## SiAsS in P-1, two-dimensional structure, number of layers: 2
HSE06+D3 results
average electron effective mass: 0.32 m₀